Simulation summary

crystal & space group & system & method & anharmonicity σ, without zero-point motion, at 300 K by SCPH in a learned potential \\
\hline
Cs4Cu2Cd5S8 & C2 & temperature: 300 & PET-MAD, anharmonic (SCPH), on a structure that the potential relaxed and DFT didn't & 0.28 \\
BeCN2 & Cmc2_1 & temperature: 300 & PET-MAD, anharmonic (SCPH), on a structure that the potential relaxed and DFT didn't & 0.14 \\